Calculated properties

The (120) surface of AgTeO2(NO3) in Pbcn (ending in half a plane of Ag2O4 over O, O, Te, O, N, N, O, Te, O, O, Ag2O4 and O, from the bulk band edges) was studied in HSE06 hybrid DFT, where its EA equals 3.4 eV.